Calculated properties

PBEsol on HSE06 geometries gives Ni on Ti's site in anatase TiO2 (I41/amd) (charge +2, spin 1, about C2 symmetry, nucleus: Ti with 6 O at 1.87 to 2.37 Å, 2.37 Å from the atom with the most spin, mean of 2 alike) (remark: not checked against measurements; a lower, rearranged state exists) a ⁴⁷Ti quadrupolar coupling constant of 27.6 MHz.

r2SCAN meta-GGA gives P on Si's site next to a vacancy of Si in HfSiO4 (I41/amd) (charge -3) (remark: such values missed their lab check) an initial-state O 1s BE shift vs. pristine bulk (one atom, 3.0 Å from defect center) of -2.48 eV, an initial-state O 1s BE shift vs. pristine bulk (one atom, 3.2 Å from defect center) of 0.20 eV, an initial-state O 1s BE shift vs. pristine bulk (one atom, 3.5 Å from defect center) of 0.32 eV, an initial-state O 1s BE shift vs. pristine bulk (one atom, 4.2 Å from defect center) of -2.46 eV and an initial-state O 1s BE shift vs. pristine bulk (one atom, 4.7 Å from defect center) of 0.33 eV.

BEEF-vdW on rev-vdW-DF2 geometries predicts that an ordered monolayer of the phosphonic acid C4H11O3P (R-PO(OH)2 → RPO3H* + ½ H2, R = butyl) on unmodified NiAl (110) surface (packing density 4.33 molecules/nm², 1 per supercell) (remark: not checked against measurements) has a monolayer formation energy per molecule from the uncoated substrate and the vapor (negative values favorable) of -2.31 eV and a substrate workfunction (WF) before SAM deposition of 4.93 eV.

r²SCAN+rVV10 gives a loss peak (mostly the B-F stretch of F bonded to B) in the infrared difference spectrum (after less before, reacting groups only, field normal to the surface, 20 cm-1 line width) of the step F* + BF2* → BF3 (earlier: BF3 dissociates at its bond to F) on bare Mo(110) (1.1 nm² cell) (remark: not checked against measurements; the product may have lower forms) an IR band strength lost per cell, taken as that of one line with the same peak amplitude of 85 km/mol.

r²SCAN+rVV10 gives an Al atom (in CH2AlCl; bonded to C and Cl, and to C of the surface) of reacted AlMe2Cl (split into CH2AlCl (on C), CH3 (on C) and H (on C)) on bare diamond(100), with symmetric dimers (2×1) (adsorption density 0.99 nm⁻²) (remark: other products may be lower) a d(Al–C) of 1.96 Å, a d(Al–Cl) of 2.08 Å, an Al–C(surf) bond length of 1.96 Å and a Δz above the uppermost heavy atom of the adsorbate-free surface of 1.9 Å.

HSE06 hybrid DFT predicts that C on Si's site next to Ti on Si's site in 4H-SiC (P63mc) (4H polytype, charge -1, spin 1/2, on the quasi-cubic site of Si and the quasi-cubic site of Si, about C1 symmetry, nucleus: Si with 4 C at 1.84 to 1.90 Å, 3.17 Å from the atom with the most spin) (remark: the isotropic part lacks core polarization) has an isotropic hyperfine interaction with the ²⁹Si nucleus of -30.5 MHz and an anisotropic HF interaction constant b for ²⁹Si (defined by A∥ = a + 2b) of -1.35 MHz.

rev-vdW-DF2 predicts that the reaction Ni(iPr-dad)2* → Ni(CH3CH(CH3)NCHCHNC(CH3)CH3)(iPr-dad)* + H* on Ni/Si-terminated NiSi(010) (axes b < a < c) (iPr-dad: 1,4-diisopropyl-1,4-diazabutadiene) has a r(C···H) of the scissile bond in the transition structure of 1.89 Å, a ν‡ (magnitude of the imaginary frequency, fixed slab) of 181 cm^-1, a q_Bader(ads) at the TS of -1.52 e and a ΔE_ZPE‡ for the forward reaction of -0.18 eV.

r²SCAN on HSE06 geometries gives the (Sn_Hf + Sn_Hf) complex in monoclinic hafnium oxide (P21/c) (charge -1, spin 1/2, about C1 symmetry, nucleus: O with 3 Hf at 2.12 to 2.20 Å and 1 Sn at 2.36 Å, 2.36 Å from the atom with the most spin) (remark: this charge is never the stable one; in a test radical the isotropic part was over 25% off the all-electron value) an isotropic hyperfine parameter a for ¹⁷O of -57.2 MHz and a uniaxial hyperfine constant b of the oxygen-17 nucleus (A∥ = a + 2b) of -8.38 MHz.